| Formula | Space group | System | Method | Computed widest gap near the Fermi level [eV] | Computed gap between filled and empty levels [eV] |
|---|---|---|---|---|---|
| MgBeCd2Te4 | Cm | neutral Te vacancy (site 1 of 4), 48-atom cell | HSE | 2.286 | 2.286 |
| Al$_2$Ga$_2$In$_3$P$_7$ | R3m, No. 160 | point defect In$_{\mathrm{Ga}}^{×}$ (site 2 of 2), 42-atom cell | HSE | 1.845 | 1.845 |